Computed values

| Formula | Symmetry | System | Functional | Remark | Result |
|---|---|---|---|---|---|
| C40 Si₂Ta | P6₂22, No. 180 | (0001) slab, film 11.0 angstroms in thickness | r2SCAN+SOC | doubtful: it includes the strain energy of another functional's geometry | specific surface energy 2.52 J m⁻² |
| CGe₂Si₇ | Cm, No. 8 | neutral Ge-site vacancy (next to 2 Ge and 2 Si), 30-atom cell, μ_i = μ_i(pure element) | PET-OMat-S (machine-learned potential) | - | E_f 1.78 eV |